FePt9Cu2 (P4/mmm) | r2SCAN meta-GGA | total magnetic moment per atom: 0.38 Bohr magnetons per atom
V₂Pt₂S₆TeSe (Cm) | mTASK | total magnetic moment per atom: 0.19 Bohr magnetons per atom
Cr₂TaMoC₄ (P2/m) | vdW-DF2 | total magnetic moment per atom: 0.41 Bohr magnetons per atom
DyCoAl2 (Cmcm) | r2SCAN meta-GGA | total magnetic moment per atom: 1.29 Bohr magnetons per atom
CsOsBr6 (R-3m), at 1 GPa | GAM | total magnetic moment per atom: 0.38 Bohr magnetons per atom
Cs₂LiCrH₆ (P3̄m1), antiferromagnetic order between adjacent (0001) planes | GGA-PBEsol | total magnetic moment per atom: 0.00 Bohr magnetons per atom
C₄H₁₆Cl₄FeN₂ (P2₁/c), at 0.5 GPa | r²SCAN+D3(BJ) | total magnetic moment per atom: 0.15 Bohr magnetons per atom
VCo₆Ge (P4/mmm), -1.5% biaxial strain parallel to (001) | optB86b-vdW+SOC | total magnetic moment per atom: 0.54 Bohr magnetons per atom
NbMn₂Te₆ (C2/m), -1.6% biaxial strain parallel to (010) | rVV10 | total magnetic moment per atom: 0.44 Bohr magnetons per atom
Fe₃CoNi₁₂ (P4/mmm) | GGA-PBEsol | total magnetic moment per atom: 1.11 Bohr magnetons per atom
LaCo (P6₃/mmc) | PBEsol+SOC (remark: doubtful) | total magnetic moment per atom: 0.26 Bohr magnetons per atom
Cr4VN3 (P63/mmc) | GGA-PBEsol | total magnetic moment per atom: 0.45 Bohr magnetons per atom
CoNiRu₆ (Cmmm), lattice fixed to that of CoNiCu₆ | r2SCAN meta-GGA | total magnetic moment per atom: 0.78 Bohr magnetons per atom
Mn3Co4Ge (P4/mmm) | GGA-PBEsol (remark: doubtful: it relaxed to a cell whose proportions differ from the given one's by over 8%) | total magnetic moment per atom: 1.63 Bohr magnetons per atom
Fe₂Pd₃Ni₃ (Pmmm), -2% biaxial strain parallel to (001) | HISS | total magnetic moment per atom: 1.25 Bohr magnetons per atom
CsKMoOF₅ (Imm2) | HSEsol | total magnetic moment per atom: 0.11 Bohr magnetons per atom
Rh₃Ni (R3̄m), lattice fixed to that of Co₃Ni | TM | total magnetic moment per atom: 0.09 Bohr magnetons per atom
MnZnS₂ (P3m1), ferromagnetic order | GGA-PBEsol | total magnetic moment per atom: 1.25 Bohr magnetons per atom
EuNi₂In₂ (C2/m) | GGA-PBEsol | total magnetic moment per atom: 1.37 Bohr magnetons per atom
VWMoSe₆ (P3m1), lattice fixed to that of NbWMoSe₆ | r²SCAN+rVV10 | total magnetic moment per atom: 0.11 Bohr magnetons per atom
Ti₃Cr₃C₄ (P3m1) | HSE06 hybrid DFT | total magnetic moment per atom: 0.64 Bohr magnetons per atom
ScNi4Co (F-43m) | PBEsol+SOC | total magnetic moment per atom: 0.50 Bohr magnetons per atom
Rh₃Co₂ (R3̄m) | optPBE-vdW | total magnetic moment per atom: 0.74 Bohr magnetons per atom
BaVNiP₂ (I4̄m2) | SCAN | total magnetic moment per atom: 0.21 Bohr magnetons per atom